Calculated properties

Q: What does DFT (r2SCAN) give for Br1 C3 S1 Sc4 Ta1 in R3m?
A: The shear modulus is 95 GPa and the modulus of elasticity in tension is 230 GPa.

Task: estimate the r2SCAN+D4 result for hafnium telluride (Hf2Te7) in P2_1/m.
Answer: shear modulus 15 GPa and modulus of elasticity in tension 36 GPa